DFT results

DFT-r2SCAN predicts that Pt₂IrTeSe₅ (Pnma, no. 62) has a V/N of 24 Å³/atom.
DFT-r2SCAN predicts that ZrTa2O7 (I-4m2) has a net magnetization of 0.0 μB/atom.
r2SCAN+rVV10 for the defects, against the other code's G0W0 band edges gives SrPb₄Se₅ (I4/m, no. 87) a p-type doping limit above the G0W0 VBM of 0.19 eV and an E_CBM(G0W0) − EF at the n-type doping limit of -0.22 eV.
DFT-r2SCAN predicts that K₄Ga₄Sn₁₂Ge₇ (P4̄3n, no. 218) has an elastic shear modulus of 27 GPa and a Young's modulus (Y) of 68 GPa.